{"compound": "MgTi5N6", "space_group": "C2/m", "method": "r2SCAN", "optical dielectric constant (real part, 633 nm)": -4.6, "imaginary part of the dielectric constant at a wavelength of 633 nm": 2.6}
{"compound": "hexagonal In1 Ni1 Th1", "space_group": "#189", "method": "r2SCAN", "(ρλ)_max (worst transport axis) [×10⁻¹⁶ Ω m²]": 32.8}